Computed values

Q: What does r2SCAN+rVV10 give for Fm-3m PtSn2(111) on F-43m GaAs(111)B (remark: this method failed a lab check: work of separation)?
A: The ideal work of separation (W_sep) is 1.16 J m⁻².

Q: What does r2SCAN+rVV10 with HSE06 band edges give for a WS2/PdSe2 van der Waals heterostructure?
A: The electron barrier from PdSe2 into WS2 is -0.057 eV.

Task: estimate the DFT (r2SCAN) result for largely disordered La3Pt in contact with ZrO2, with 2 interfacial O atoms per nm² (remark: a learned potential made the glass; this method failed its lab check).
Answer: eWF 3.454 eV

Q: What does DFT (r2SCAN) give for c-BN(001) contacted by LaCu2?
A: The interface energy E_int is 3.19 J m⁻².